When ordered Ge$_{0.75}$Si$_{0.25}$ (C2/m) (ε$_{biax}$ = -1.6% in the (100) plane) is calculated with PET-OMAD-S (machine-learned potential), the lowest optical phonon frequency at Γ (imaginary shown as negative) is 75.43 cm⁻¹.
When Sb$_{7}$GaAs$_{8}$ (Pm) is calculated with PET-MAD-S 1.6 (machine-learned potential), the mean atomic volume is 26 Å3/atom.
When a nanosheet of GaTe (in-plane strain: +1.5%, biaxial) is calculated with r2SCAN (remark: without LO-TO splitting), the highest-frequency Γ mode without LO–TO splitting is 286 cm⁻¹.
We ran PBE+D2 on TiSiC$_{2}$ (P3m1) (ε$_{biax}$ = +0.75% in the (0001) plane) and found that its mean atomic volume is 12 Å3/atom.
When AuAgCd$_{6}$ (R$\bar{3}$m) is calculated with PET-OMAD-S (machine-learned potential), the mean atomic volume is 19 Å3/atom.
We ran PBEsol on ordered Pt$_{2}$Ge$_{0.5}$Si$_{0.5}$ (C2/m) (under 3 GPa) and found that its mean atomic volume is 16 Å3/atom.
We ran PBE on Pt$_{4}$CuAl$_{10}$ (I4/mmm) (+1.2% [110] uniaxial strain) and found that its mean atomic volume is 17 Å3/atom.
We ran PBE on La$_{2}$RuAlO$_{6}$ (P4/mmm) (remark: doubtful) and found that its mean density of states in a window of roughly ±0.2 eV centred on E$_{F}$ is 0.281 states/eV per atom.